According to HSE06-D3(BJ)//r²SCAN+rVV10, the etch step H(g) → H (on the site's own Si), with the surface's Si-C parted (the first reaction of H• near the Si-O back bond of (*CH2)2(*O)SiF; CH2 in place of two of the site's O neighbours) on α-cristobalite SiO2(101) at a single-silanol coverage of 4.9 groups/nm² (simulation box with 1.63 nm² in-plane area) (remark: not checked against measurements) has a binding energy of the reactant to the surface (negative if bound) of -0.08 eV and a product energy minus the sum of the isolated reactant energies of 0.22 eV.